DFT results

compound; system; functional; remark; NQCC C_Q for Ga-71 [MHz]
amorphous In-Ga-O with In:Ga = 1:5; "Ga atom (bonded to 6 O; 3.67 Å from the defect) at an O vacancy holding one H (charge +1; as H on metal; the missing O was bonded to 1 In and 2 Ga; nearest metals Ga at 1.7 Å, Ga at 1.8 Å, In at 2.6 Å, Ga at 3.3 Å and In at 3.7 Å)"; LAK on r2SCAN geometries; "such values missed their lab check; a learned potential made the glass"; -30.9